Calculations on gaseous SnH3(NEtMe) with PBE0-D3(BJ) yield a shortest Sn-H distance, centre to ligand of 1.706 angstrom, a r_max(Sn–H), central atom to ligand of 1.721 angstrom, a Sn-N bond length (central atom to ligand) of 2.040 angstrom, an intrinsic atomic orbital (IAO) charge of the central Sn atom of 0.81 e and a Bader charge of the central Sn atom of 1.59 e.